Calculated properties

[PBEsol+DMFT] Nb2W3C2N3 [P-6m2]: maximum dynamically screened moment of a d shell in the paramagnetic state = 0.051 μB, largest instantaneous d-shell magnetic moment = 1.614 μB, QP mass enhancement = 1.024
[PBEsol+DMFT] MnRh2Ga [Fm-3m], +0.75% [001] uniaxial strain: maximum dynamically screened moment of a d shell in the paramagnetic state = 3.894 μB, largest instantaneous d-shell magnetic moment = 4.012 μB
[PBEsol+DMFT] normal spinel Mg2TiO4 [Fd-3m]: maximum dynamically screened moment of a d shell in the paramagnetic state = 0.000 μB, largest instantaneous d-shell magnetic moment = 1.193 μB
[PBEsol+DMFT] 1T-PdSe2 [P-3m1], [0001], [1-100] shear strain component = +1.5%: maximum dynamically screened moment of a d shell in the paramagnetic state = 0.045 μB, largest instantaneous d-shell magnetic moment = 0.960 μB, QP mass enhancement = 1.035
[PBEsol+DMFT] MoC [Cmcm], at 8 GPa: maximum dynamically screened moment of a d shell in the paramagnetic state = 0.075 μB, largest instantaneous d-shell magnetic moment = 1.718 μB, QP mass enhancement = 1.075
[PBEsol+DMFT] TiClI3 [P63mc]: maximum dynamically screened moment of a d shell in the paramagnetic state = 0.000 μB, largest instantaneous d-shell magnetic moment = 1.432 μB
[PBEsol+DMFT] Hf2CrMn3 [R-3m], +1.5% [1-100] uniaxial strain: maximum dynamically screened moment of a d shell in the paramagnetic state = 1.267 μB, largest instantaneous d-shell magnetic moment = 2.444 μB, QP mass enhancement = 2.326
[PBEsol+DMFT] Ti2Cu2C [R-3m], constrained to the Ti2Au2C lattice: maximum dynamically screened moment of a d shell in the paramagnetic state = 0.122 μB, largest instantaneous d-shell magnetic moment = 1.572 μB, QP mass enhancement = 1.112
[PBEsol+DMFT] ScRhAu2 [P4/mmm]: maximum dynamically screened moment of a d shell in the paramagnetic state = 0.010 μB, largest instantaneous d-shell magnetic moment = 1.144 μB, QP mass enhancement = 1.010
[PBEsol+DMFT] LaMn2AlGaSi [P4mm]: maximum dynamically screened moment of a d shell in the paramagnetic state = 1.068 μB, largest instantaneous d-shell magnetic moment = 2.152 μB, QP mass enhancement = 2.289
[PBEsol+DMFT] Mg3CuO4 [Pm-3m]: maximum dynamically screened moment of a d shell in the paramagnetic state = 0.913 μB, largest instantaneous d-shell magnetic moment = 0.958 μB
[PBEsol+DMFT] Ta2WMoN4 [P3m1]: maximum dynamically screened moment of a d shell in the paramagnetic state = 0.072 μB, largest instantaneous d-shell magnetic moment = 1.677 μB, QP mass enhancement = 1.031
[PBEsol+DMFT] Rh2Cu3 [R-3m], on the lattice of Au2Cu3: maximum dynamically screened moment of a d shell in the paramagnetic state = 0.366 μB, largest instantaneous d-shell magnetic moment = 1.264 μB, QP mass enhancement = 1.396
[PBEsol+DMFT] Ti4BO [P2/m]: maximum dynamically screened moment of a d shell in the paramagnetic state = 0.135 μB, largest instantaneous d-shell magnetic moment = 1.583 μB, QP mass enhancement = 1.203
[PBEsol+DMFT] AgFe2IO6 [R3]: maximum dynamically screened moment of a d shell in the paramagnetic state = 4.702 μB, largest instantaneous d-shell magnetic moment = 4.730 μB
[PBEsol+DMFT] Zr2TaVN4 [P3m1]: maximum dynamically screened moment of a d shell in the paramagnetic state = 0.350 μB, largest instantaneous d-shell magnetic moment = 1.777 μB